Calculated properties

Cd3Al2Si3O12 garnet by DFT (r2SCAN) => mean phonon frequency (Cd) 135 cm-1, mean phonon frequency (Al) 403 cm-1, mean phonon frequency (Si) 575 cm-1, mean phonon frequency (O) 507 cm-1
B2 Ba1 Mn1 O6 in R-3, rhombohedral by r²SCAN+U => isochoric specific heat at 298 K 0.510 J/(g K)
M'-YTaO4 by DFT (r2SCAN) => band edge's slope at 300 K (valence edge at a fixed lattice) 0.30 meV/K, band edge's zero point shift (valence edge at a fixed lattice) 250 meV, band edge's shift at 300 K (valence edge at a fixed lattice) 295 meV
Co1 F12 Ta2 in P-1, triclinic by r²SCAN+U+rVV10 => highest phonon frequency 741 cm-1, highest longitudinal phonon frequency at gamma 739 cm-1, mean phonon frequency 298 cm-1, Debye temperature of the mean phonon frequency 572 K, widest phonon gap 111 cm-1, zero point energy 55.4 meV/atom
Ag2InBSe4 in I-4 by DFT (r2SCAN) => rms displacement along one axis at 0 K (Ag) 0.056 Å, rms displacement along one axis at 0 K (In) 0.043 Å, rms displacement along one axis at 0 K (B) 0.061 Å, rms displacement along one axis at 0 K (Se) 0.045 Å
F6 Mn1 Pt1 in R-3, rhombohedral, T = 300 K by r²SCAN+U => lattice thermal conductivity within one 100 nm grain (a) 4.3 W/(m K), lattice thermal conductivity within one 100 nm grain (b) 4.3 W/(m K), lattice thermal conductivity within one 100 nm grain (c) 6.2 W/(m K)
Al1 F3 in P4/mbm, tetragonal by DFT (r2SCAN) (remark: without LO-TO splitting) => highest zone-center phonon 767 cm-1
Rh2 Se4 Zn1 in Fd-3m, cubic by HSE06 + SOC => undoped Seebeck coefficient (600 K) -757 μV/K, undoped Seebeck coefficient (900 K) -531 μV/K